Calculated properties

| compound | space group | theory | remark | G0W0 ionization potential [eV] | E_vac − E_CBM (G0W0, most stable face) [eV] |
|---|---|---|---|---|---|
| LiC₆O₅N₂H₅(001) slab | P2₁/m | band alignment in G0W0 (on r2SCAN's bands) | - | 8.39 | 2.90 |
| pyroxene-type BiGaO₃(010) slab | - | band alignment in G0W0 (on r2SCAN's bands) | about 1.8 eV more on a face of like energy | 5.88 | 2.37 |